OH-terminated amorphous Al₂O₃ (7.2 OH nm⁻²), reaction C11H19O2* + H* → Hthd at a full inhibitor layer of 2,2,6,6-tetramethyl-3,5-heptanedione (enol) (bound by Hthd + OH* → C11H19O2* + H2O; 1.8 per nm²), simulation cell cross-section 1.11 nm² / transition-state theory on HSE06-D3(BJ)//r2SCAN+rVV10 (remark: r2SCAN+rVV10 missed its lab check on layers' densities and losses; crowded by its periodic images; one patch of a glass that a learned potential made; the slab has a lower form) / Arrhenius parameter E_a for the forward rate constant at 250 °C 1.42 eV / log10 of the forward rate constant in s⁻¹ at 250 °C -0.6 / common logarithm of the rate coefficient for the reverse process (per second) at 250 °C 12.4
OH-terminated amorphous Ta₂O₅ (4.7 OH nm⁻²), reaction C5H7O2* + H* → Hacac at a full inhibitor layer of acetylacetone (enol) (bound by Hacac + OH* → C5H7O2* + H2O; 3.1 per nm²), simulation cell cross-section 1.27 nm² / transition-state theory on rev-vdW-DF2//r2SCAN+rVV10 (remark: r2SCAN+rVV10 missed its lab check on layers' densities and losses; a higher saddle may lie on the way; one patch of a glass that a learned potential made; other bonds change too; the slab has a lower form) / Arrhenius parameter E_a for the forward rate constant at 250 °C 1.02 eV / log10 of the forward rate constant in s⁻¹ at 250 °C 3.5
OH-terminated amorphous SiO₂ (4.1 OH nm⁻²), reaction C6H15OSi* + H* → C6H16OSi at a full inhibitor layer of butyl(dimethylamino)dimethylsilane (bound by SiMe2(nBu)(NMe2) + H* → SiC6H15* + C2H7N; 2.1 per nm²), simulation cell cross-section 1.45 nm² / transition-state theory on HSE06-D3(BJ)//r2SCAN+rVV10 (remark: r2SCAN+rVV10 missed its lab check on layers' densities and losses; a higher saddle may lie on the way; an unconfirmed saddle; one patch of a glass that a learned potential made; the saddle covers only part of the step; the slab has a lower form; with estimated vibrations) / Arrhenius parameter E_a for the forward rate constant at 250 °C 2.03 eV / log10 of the forward rate constant in s⁻¹ at 250 °C -6.1 / common logarithm of the rate coefficient for the reverse process (per second) at 250 °C 10.9